DFT results

crystal & case & functional & remark & result \\
\hline
Si dangling bond (backed by three O) with added H near the interface of nitrided SiO2 on Si0.75Ge0.25(110) strained to Si & a-SiO2 side of interface 1, d = 6.1 Å & HISS & one site in one model; a lower structure may be missing; the same calculation in HSE06 missed its lab check & energy released on binding a free H atom, with the defect in charge state 0 both before and after 4.29 eV; binding energy relative to an isolated H atom (positive if bound) with the Fermi level at the valence band maximum of Si0.75Ge0.25 3.99 eV; energy released on binding a free H atom with the Fermi level in the middle of the Si0.75Ge0.25 band gap 4.29 eV; energy released on binding a free H atom with the Fermi level at the bottom of the Si0.75Ge0.25 conduction band 4.29 eV \\
threefold-coordinated Ge with two O and one Ge neighbours and an unpaired dangling bond, near the GeO2/Ge(001) interface (model 2) & 1.1 Å into the amorphous GeO2 from interface 1, total charge 0, reaction: Ge• + H2 → Ge-H + H & r²SCAN + transition-state theory with a kT/h prefactor & one path at one site in one model; not checked against measurements & lg(k_f/s⁻¹), ZPE-corrected, at 125 °C -2.5; lg(k_f/s⁻¹), ZPE-corrected, at 400 °C 4.0 \\